Calculated properties

molybdenum tungsten vanadium sulfide Mo2WVS8 (space group No. 25) / PET-OMAD-S (machine-learned potential) (remark: doubtful: it includes the strain energy of another functional's geometry) / energy relative to the composition-weighted average of W3VS8 and Mo3VS8 in their Pmm2 forms -1.226 meV atom⁻¹